| crystal | symmetry | system | method | remark | isotropic hyperfine coupling constant of ¹⁷⁷Hf [MHz] | ¹⁷⁷Hf anisotropic hyperfine parameter b (A∥ = a + 2b) [MHz] |
|---|---|---|---|---|---|---|
| monoclinic hafnium oxide | - | niobium–strontium complex (Nb_Hf–Sr_Hf), charge 0, spin 1/2, about C1 symmetry, nucleus: Hf with 7 O at 2.02 to 2.46 Å, 2.03 Å from the atom with the most spin | r²SCAN on HSE06 geometries | this charge is never the stable one; the isotropic part lacks core polarization | -20.9 | -0.81 |
| HfZrO4 | Pc | Si on Hf's site next to interstitial O, polar orthorhombic phase, Hf and Zr in alternate (001) planes, charge +1, spin 1/2, about C1 symmetry, nucleus: Hf with 7 O at 2.02 to 2.28 Å, 3.1 Å from the atom with the most spin | r²SCAN on HSE06 geometries | this charge is never the stable one; the isotropic part lacks core polarization | 11.9 | 4.54 |
| hafnon (hafnium silicate) | - | nitrogen–phosphorus complex (N_O–P_Si), charge -1, spin 1/2, about C1 symmetry, nucleus: Hf with 8 O at 2.17 to 2.30 Å, with the most spin | r²SCAN on HSE06 geometries | hardly checked against measurements for such a metal; this charge is never the stable one; the orbital term is left out, and may be large; the isotropic part lacks core polarization | -124 | -13.8 |
| α-quartz silica | - | aluminum–hafnium complex (Al_Si–Hf_Si), charge 0, spin 1/2, about C1 symmetry, nucleus: Hf with 4 O at 1.90 to 2.01 Å, part of the defect, 2.01 Å from the atom with the most spin | PBEsol on HSE06 geometries | HSE06, which gave the structure, may spread the hole too far; the isotropic part lacks core polarization | -17.9 | 5.28 |